First-principles data

When TlGaSeS (Fmmm) is calculated with PBE, the theoretical E<sub>gap</sub> is 0.5 eV.
We ran PBE+D3(BJ) on Cd2AsBr (R3m) and found that its theoretical E<sub>gap</sub> is 0.0 eV.